DFT results

Within r2SCAN+D3(BJ), tellurium-site arsenic (site 1 of 4) in ordered W0.5Mo0.5Te2 in Pmn21, No. 31 (6.25% As doping) is found to have a unit-cell edge length a of 3.501 Å, a cell length b of 6.311 Å, a c of 13.83 Å, an average distance from the impurity site to the 3 nearest atoms of 2.574 Å and a relative variation of the volume per atom of -1.891 %.
Scandium-site hafnium in Sc2ZrN2 in R-3m, No. 166 (1 of 14 replaced) was studied in r2SCAN, where its unit-cell edge length a equals 3.238 Å, its c equals 23.84 Å, its average distance from the impurity site to the 3 nearest atoms equals 2.190 Å and its relative variation of the volume per atom equals -0.242 %.
Within r2SCAN, germanium-site antimony in Nb5BGe3 in P63/mcm, No. 193 (8.33% Sb doping) is found to have a unit-cell edge length a of 7.774 Å, a c of 5.354 Å, an average distance from the impurity site to the 13 nearest atoms of 2.962 Å and a relative variation of the volume per atom of 1.230 %.
Bismuth-site tin (9-fold site) in Sr2Bi3 in C2/m, No. 12 (1 of 15 replaced) was studied in r2SCAN, where its unit-cell edge length a equals 9.155 Å, its cell length b equals 9.680 Å, its c equals 4.623 Å, its average distance from the impurity site to the 9 nearest atoms equals 3.398 Å and its relative variation of the volume per atom equals -0.418 %.
Oxygen-site phosphorus (site 4 of 4) in Na2MgH4S2O8 in P-1, No. 2 (1 of 16 replaced) was studied in r2SCAN+D3(BJ), where its unit-cell edge length a equals 5.166 Å, its cell length b equals 5.824 Å, its c equals 7.790 Å, its average distance from the impurity site to the 3 nearest atoms equals 2.084 Å and its relative variation of the volume per atom equals 8.278 %.
Within r2SCAN+rVV10, P substituting for Te (site 1 of 2) in W3Se2Te4 in P-6m2 (1 in 16) is found to have a unit-cell edge length a of 3.442 Å, a c of 21.43 Å, an average distance from the impurity site to the 3 nearest atoms of 2.389 Å and a relative variation of the volume per atom of -1.042 %.
Zn substituting for Ni in L12 PtNi3 in Pm-3m (1 in 24) was studied in r2SCAN, where its unit-cell edge length a equals 3.630 Å, its average distance from the impurity site to the 12 nearest atoms equals 2.592 Å and its relative variation of the volume per atom equals 0.585 %.
Within r2SCAN, Sc2HfZr4Ti in P4/mmm is found to have a unit-cell edge length a of 4.506 Å and a c of 8.876 Å.
Selenium-site arsenic (site 3 of 3) in a sheet of ordered InTe0.25Se0.375S0.375 (1 of 6 replaced) was studied in r2SCAN, where its unit-cell edge length a equals 4.010 Å, its cell length b equals 14.02 Å, its thickness d from the bottommost to the topmost atom equals 5.681 Å, its average distance from the impurity site to the 3 nearest atoms equals 2.617 Å and its ΔA_atom/A_atom equals -1.216 %.
TiNb2Mo4Ag in C2/m, No. 12 was studied in r2SCAN, where its unit-cell edge length a equals 7.841 Å, its cell length b equals 4.528 Å, its c equals 7.827 Å, its calculated density equals 9.197 g/cm^3, its average nearest-neighbor distance ⟨dNN⟩ equals 2.723 Å and its average bond length from Ag to its 8 closest atoms equals 2.793 Å.
Within r2SCAN, scandium-site zirconium (next to 3 Al, 4 Cu, 1 Ir and 6 Sc) in Sc4IrCu2Al in R-3m, No. 166 (1 of 16 replaced) is found to have a unit-cell edge length a of 4.623 Å, a c of 22.79 Å, an average distance from the impurity site to the 14 nearest atoms of 3.042 Å and a relative variation of the volume per atom of 0.131 %.
MgRuNiAl in F-43m was studied in r2SCAN, where its unit-cell edge length a equals 5.951 Å, its calculated density equals 6.653 g/cm^3, its average nearest-neighbor distance ⟨dNN⟩ equals 2.577 Å and its shortest nearest-neighbor distance equals 2.577 Å.
Ag2La4HgSn in Pmmm, No. 47 was studied in r2SCAN, where its unit-cell edge length a equals 3.803 Å, its cell length b equals 7.749 Å and its c equals 7.883 Å.
Within r2SCAN, rhodium triarsenide in Im-3, No. 204 is found to have a unit-cell edge length a of 8.499 Å. As measured, it has a = 8.443 Å (skutterudite, 298 K).
Re substituting for Si in TaSi2 in P3112 (1 in 18) was studied in r2SCAN, where its unit-cell edge length a equals 4.774 Å, its c equals 6.640 Å, its average distance from the impurity site to the 14 nearest atoms equals 2.846 Å and its relative variation of the volume per atom equals 1.095 %.
Selenium-site phosphorus (site 2 of 6) in HfZrTaSe6 in P3m1, No. 156 (1 of 24 replaced) was studied in r2SCAN+D3(BJ), where its unit-cell edge length a equals 3.665 Å, its c equals 18.49 Å, its average distance from the impurity site to the 3 nearest atoms equals 2.525 Å and its relative variation of the volume per atom equals -1.102 %.